bare m-ZrO2(-111) surface, Cl atom (in C2H6ClSi; bonded to Si, and to Zr of the surface) of reacted SiMe2Cl2 (split into C2H6ClSi (on O and Zr) and Cl (on Zr)), surface concentration Γ = 0.75 nm⁻²; r2SCAN ΔSCF on r2SCAN+rVV10 geometries (remark: its lab check passed, but had no case like this; other products may be lower); binding energy E_b of the chlorine 2p3/2 level with respect to the vacuum level of the surface without adsorbates (calibrated to one measured line): 205.03 eV
bare (0001)-oriented β-Si3N4 surface, Cl atom (in Cl4Si2; bonded to Si) of reacted Si2Cl6 (split into Cl4Si2 (on N and Si) and 2 × Cl (on Si)), surface concentration Γ = 0.67 nm⁻²; r2SCAN ΔSCF on r2SCAN+rVV10 geometries (remark: its lab check passed, but had no case like this; the surface is metastable, as it has a lower form; other products may be lower); binding energy E_b of the chlorine 2p3/2 level with respect to the vacuum level of the surface without adsorbates (calibrated to one measured line): 205.61 eV
Cu(111) (clean surface), Cl atom (bonded to 3 Cu of the surface) of the adsorbed product of the step WCl5 → WCl4* + Cl*, surface concentration Γ = 1.14 nm⁻²; PBEsol ΔSCF on r2SCAN+rVV10 geometries (remark: its lab check passed, but had no case like this; may be in another magnetic state; the product may have lower forms); binding energy of the Cl 2p3/2 photoemission line (zero at the Fermi level, calibrated using one measured line): 198.29 eV
clean (100) surface of TiN, Cl atom (bonded to Ti of the surface; one of 2 alike) of reacted WCl6 (split into Cl4W (on N and Ti) and 2 × Cl (on Ti)), surface concentration Γ = 0.86 nm⁻²; PBEsol ΔSCF on r2SCAN+rVV10 geometries (remark: its lab check passed, but had no case like this; other products may be lower); binding energy of the Cl 2p3/2 photoemission line (zero at the Fermi level, calibrated using one measured line): 197.82 eV
Mo(110), with half a layer of O in threefold hollows (2×1), Cl atom (in Cl4W; bonded to W, and to 2 Mo of the surface) of reacted WCl5 (split into Cl4W (on Mo and O) and Cl (on Mo)), coverage 0.89 per nm²; PBEsol ΔSCF on r2SCAN+rVV10 geometries (remark: its lab check passed, but had no case like this; other products may be lower); binding energy of the Cl 2p3/2 photoemission line (zero at the Fermi level, calibrated using one measured line): 199.16 eV
chlorinated rutile TiO2(110), with 2.6 terminal Cl and 2.6 bridging Cl per nm², surface Cl atom (bonded to Cl and Ti; 0.1 Å above the adsorbate-free surface's top heavy atom) beside reacted F2 (split into 2 × F (on Ti)), coverage 0.87 per nm²; r2SCAN ΔSCF on r2SCAN+rVV10 geometries (remark: its lab check passed, but had no case like this; other products may be lower; less sure, as electrons probably drifted into a level that the hole pulls down); binding energy E_b of the chlorine 2p3/2 level with respect to the vacuum level of the surface without adsorbates (calibrated to one measured line): 206.43 eV
AlN(0001), with OH on three in four of the top Al atoms and H2O on the rest, Cl atom (no bond to the surface; accepting 3 H bonds from O) of reacted SiH2Cl2 (split into ClH2Si (on O) and Cl (with no bond to the surface)), coverage 1.00 per nm²; PBEsol ΔSCF on r2SCAN+rVV10 geometries (remark: its lab check passed, but had no case like this; the slab has an unscreened polarization field; the surface is metastable, as it has a lower form; the slab's own field lowers the top's lines by roughly 0.55 eV against the substrate's; other products may be lower); binding energy E_b of the chlorine 2p3/2 level with respect to the vacuum level of the surface without adsorbates (calibrated to one measured line): 202.45 eV
α-cristobalite SiO2(101) surface with 2.4 OSi(CH3)3 and 2.4 OH groups per nm², Cl atom (bonded to Mo; one of 3 alike) of intact adsorbed MoCl5, surface concentration Γ = 0.61 nm⁻²; HSE06 ΔSCF on r2SCAN+rVV10 geometries (remark: its lab check passed, but had no case like this; one of several forms of this termination; less sure, as electrons probably drifted into a level that the hole pulls down); binding energy E_b of the chlorine 2p3/2 level with respect to the vacuum level of the surface without adsorbates (calibrated to one measured line): 204.36 eV